First-principles data

## YAg2Al2 (#129), (110) face, 8.5 Å film
r2SCAN results
surface energy σ: 1.31 J m-2

## ordered La2Br2.5Cl0.5 (#12), (010) face, 4.0 Å film
r2SCAN results
surface energy σ: 0.48 J m-2

## SrAg2GaSn (#44), (010) face, 9.0 Å film
vdW-DF3-opt2 results
remark: doubtful: it includes the strain energy of another functional's geometry
surface energy σ: 0.87 J m-2

## Ag2GaBO4 (I-4), (100) surface, 9.7 Å film
HSE06 results
surface energy σ: 1.07 J m-2